Calculated properties

Q: What does r2SCAN+rVV10 give for CaSb2F12 [P-1]?
A: The Sb NQCC (absolute value) is 54.0 MHz and the max. NQR freq. (Sb) is 16.0 MHz.

Q: What does r2SCAN+rVV10 give for NbSnF7 [P21/m]?
A: The electron effective mass m_e* at 4° to [10−1] is 3.7 m_e, the m_e*[010] is 11 m_e and the electron effective mass m_e* at 22° to [101] is 19 m_e.

Q: What does r2SCAN meta-GGA give for IrNi [P-6m2]?
A: The ρλ along the worst axis is 8.78 ×10⁻¹⁶ Ω m² and the spin polarization P of the electric current is 12 %.

Q: What does r2SCAN+rVV10 give for CsYbCl3 [Pm-3m]?
A: The n(Cl 3p) per atom summed over filled states is 5.5 and the centre of gravity of the occupied Cl 3p states with respect to the top of the valence band is -6.06 eV.